Crystal, Case, Method, Number of gauche defects in the tails [per cell], Number of adsorbate–surface bonds averaged over the molecules [per molecule], Mean molecule–substrate oxygen–silver bond distance [Å]
pristine (111) facet of Ag, "ordered monolayer of the carboxylic acid C13H23F3O2 (R-COOH → RCOO* + ½ H2, R = 12,12,12-trifluorododecyl), 4.63 molecules per nm², 1 per cell", rev-vdW-DF2, 0, 3, 2.36